Computed values

amorphous InGaZnO4 (cooled at 270 K/ps), H atom (neighbours Zn at 1.79 Å (which has 4 O); nearest O at 2.00 and 2.31 Å) with the most spin in its sphere at interstitial H (charge 0; as H on metal; nearest metals Zn at 1.8 Å, Ga at 2.3 Å, Zn at 2.4 Å, Ga at 2.5 Å and Ga at 3.3 Å)
functional: HSE06 on r2SCAN geometries
remark: a learned potential made the glass; the structure isn't a minimum in HSE06; this form is never the stable one in HSE06
isotropic ¹H hyperfine coupling: 1055 MHz
principal ¹H hyperfine value (smallest in size): 1051 MHz
principal ¹H hyperfine value (middle in size): 1057 MHz
principal ¹H hyperfine value (largest in size): 1058 MHz

amorphous In-Ga-Zn oxide (In:Ga:Zn = 1:2:1), H atom (no metal; nearest O at 2.44 and 2.65 Å; H at 0.748 Å) at an O vacancy holding two H (charge +1; as H2; the missing O was bonded to 1 In, 1 Ga and 1 Zn; nearest metals Ga at 2.0 Å, Zn at 2.0 Å, In at 2.9 Å, Ga at 3.1 Å and Ga at 3.2 Å)
functional: HSE06 on r2SCAN geometries
remark: not checked against measurements; a learned potential made the glass; this form is never the stable one in HSE06
isotropic ¹H hyperfine coupling: 39 MHz
principal ¹H hyperfine value (smallest in size): 36.3 MHz
principal ¹H hyperfine value (middle in size): 37.9 MHz
principal ¹H hyperfine value (largest in size): 42.8 MHz

amorphous Ga2O3, H atom (neighbours Ga at 1.79 Å (which has 4 O); nearest O at 1.94 and 2.21 Å) at interstitial H (charge 0; as H on metal; nearest metals Ga at 1.8 Å, Ga at 2.5 Å, Ga at 2.5 Å, Ga at 2.8 Å and Ga at 3.0 Å)
functional: HSE06 on r2SCAN geometries
remark: a learned potential made the glass; this form is never the stable one in HSE06
isotropic ¹H hyperfine coupling: 932 MHz
principal ¹H hyperfine value (smallest in size): 923 MHz
principal ¹H hyperfine value (middle in size): 932 MHz
principal ¹H hyperfine value (largest in size): 942 MHz

amorphous 4:1:1 indium-gallium-zinc oxide, H atom (neighbours In at 2.20 Å (which has 6 O); nearest O at 2.30 and 2.39 Å) with the most spin in its sphere at interstitial H (charge 0; as H on metal; nearest metals In at 2.2 Å, In at 2.6 Å, Ga at 2.6 Å, In at 2.7 Å and In at 3.0 Å)
functional: HSE06 on r2SCAN geometries
remark: a learned potential made the glass; the structure isn't a minimum in HSE06; this form is never the stable one in HSE06
isotropic ¹H hyperfine coupling: 1143 MHz
principal ¹H hyperfine value (smallest in size): 1142 MHz
principal ¹H hyperfine value (middle in size): 1143 MHz
principal ¹H hyperfine value (largest in size): 1145 MHz

Ga-Zn-O in the amorphous phase (Ga:Zn at. ratio 1:1), H atom (neighbours Zn at 1.58 Å (which has 3 O), Zn at 1.71 Å (4 O); nearest O at 2.51 and 2.73 Å) at an O vacancy holding one H (charge 0; as H on metal; the missing O was bonded to 1 Ga and 2 Zn; nearest metals Zn at 1.5 Å, Zn at 2.1 Å, Ga at 2.7 Å, Ga at 3.0 Å and Ga at 3.4 Å)
functional: HSE06 on r2SCAN geometries
remark: not checked against measurements; a learned potential made the glass; this form is never the stable one in HSE06
isotropic ¹H hyperfine coupling: 8.2 MHz
principal ¹H hyperfine value (smallest in size): 7.0 MHz
principal ¹H hyperfine value (middle in size): 7.5 MHz
principal ¹H hyperfine value (largest in size): 10.1 MHz

amorphous 1:3:2 indium-gallium-zinc oxide, H atom (neighbours Zn at 1.75 Å (which has 4 O); nearest O at 2.31 and 2.40 Å) with the most spin in its sphere at interstitial H (charge 0; as H on metal; nearest metals Zn at 1.7 Å, Ga at 2.8 Å, Ga at 2.8 Å, Zn at 3.0 Å and Zn at 3.1 Å)
functional: LAK on r2SCAN geometries
remark: a learned potential made the glass; the structure isn't a minimum in HSE06; this form is never the stable one in HSE06
isotropic ¹H hyperfine coupling: 1030 MHz
principal ¹H hyperfine value (smallest in size): 1028 MHz
principal ¹H hyperfine value (middle in size): 1028 MHz
principal ¹H hyperfine value (largest in size): 1032 MHz

amorphous 1:1:2 indium-gallium-zinc oxide, H atom (neighbours Zn at 1.69 Å (which has 3 O), Zn at 1.75 Å (4 O); nearest O at 2.53 and 2.77 Å) at an O vacancy holding two H (charge +1; as two H on metals; the missing O was bonded to 1 In and 3 Zn; nearest metals Zn at 1.8 Å, Zn at 2.1 Å, In at 2.1 Å, Zn at 2.6 Å and Zn at 3.5 Å)
functional: HSE06 on r2SCAN geometries
remark: a learned potential made the glass; this form is never the stable one in HSE06
isotropic ¹H hyperfine coupling: 456 MHz
principal ¹H hyperfine value (smallest in size): 454 MHz
principal ¹H hyperfine value (middle in size): 455 MHz
principal ¹H hyperfine value (largest in size): 459 MHz

Ga-Zn-O in the amorphous phase (Ga:Zn at. ratio 5:1), H atom (neighbours Ga at 1.59 Å (which has 4 O); nearest O at 2.53 and 2.57 Å) at an O vacancy holding one H (charge 0; as H on metal; the missing O was bonded to 3 Ga; nearest metals Ga at 1.6 Å, Ga at 1.7 Å, Ga at 1.9 Å, Zn at 3.2 Å and Ga at 3.3 Å)
functional: HSE06 on r2SCAN geometries
remark: not checked against measurements; a learned potential made the glass; this form is never the stable one in HSE06
isotropic ¹H hyperfine coupling: 12.4 MHz
principal ¹H hyperfine value (smallest in size): 10.0 MHz
principal ¹H hyperfine value (middle in size): 10.1 MHz
principal ¹H hyperfine value (largest in size): 17.0 MHz